- CaP<sub>4</sub>Sr<sub>2</sub> (0 1 0) [Fdd2], 8.6 Å thick film: r2SCAN meta-GGA ionization potential 3.3 eV